DFT results

Q: What does HSEsol give for RbScCl3 (P63/mmc)?
A: The theoretical density is 2.93 g cm⁻³ and the signed distance to the hull of all other phases (positive above) is 17 meV per atom.

Task: estimate the r2SCAN result for monoclinic LiBO2.
Answer: theoretical density 2.24 g cm⁻³, signed distance to the hull of all other phases (positive above) 16 meV per atom and crystal binding energy relative to isolated atoms 5.91 eV per atom
Experimentally, LiBO2 (P21/c) has a density of 2.18 g/cm³.

Q: What does r²SCAN+rVV10 give for BiAl2SbO6 (R3)?
A: The theoretical density is 5.69 g cm⁻³, the signed distance to the hull of all other phases (positive above) is 39 meV per atom and the crystal binding energy relative to isolated atoms is 5.36 eV per atom.

Q: What does r²SCAN+rVV10 give for LiCuSc2Se4 (C2/m)?
A: The theoretical density is 5.07 g cm⁻³, the signed distance to the hull of all other phases (positive above) is 42 meV per atom and the crystal binding energy relative to isolated atoms is 4.65 eV per atom.

Task: estimate the r²SCAN+U result for rhombohedral BiFeO3.
Answer: theoretical density 8.29 g cm⁻³ and signed distance to the hull of all other phases (positive above) 4 meV per atom
Experimentally, it has a density of 8.4 g/cm³.

Task: estimate the r2SCAN result for Li2ZnF4 (Imma).
Answer: theoretical density 3.58 g cm⁻³, signed distance to the hull of all other phases (positive above) 11 meV per atom and crystal binding energy relative to isolated atoms 4.07 eV per atom

Q: What does PBE give for LiGaSiO4 (I-4)?
A: The theoretical density is 3.26 g cm⁻³, the signed distance to the hull of all other phases (positive above) is 31 meV per atom and the crystal binding energy relative to isolated atoms is 5.38 eV per atom.

Q: What does r2SCAN give for Hf4Ni3Au (Amm2)?
A: The theoretical density is 13.27 g cm⁻³, the signed distance to the hull of all other phases (positive above) is 26 meV per atom, the crystal binding energy relative to isolated atoms is 5.85 eV per atom and the N(EF) is 0.52 per eV per atom.

Q: What does r²SCAN+U give for K2VBr2Cl4 (I4/m)?
A: The theoretical density is 2.86 g cm⁻³ and the signed distance to the hull of all other phases (positive above) is 13 meV per atom.

Task: estimate the r2SCAN result for BaRhTeF (P4/nmm).
Answer: theoretical density 7.00 g cm⁻³, signed distance to the hull of all other phases (positive above) 120 meV per atom, crystal binding energy relative to isolated atoms 4.73 eV per atom and N(EF) 0.57 per eV per atom

Q: What does PBE give for TbMg2 (P63/mmc)?
A: The theoretical density is 4.40 g cm⁻³, the signed distance to the hull of all other phases (positive above) is 10 meV per atom and the N(EF) is 1.19 per eV per atom.

Q: What does r²SCAN+U give for Fe2O(AsO4) (I41md)?
A: The theoretical density is 4.54 g cm⁻³.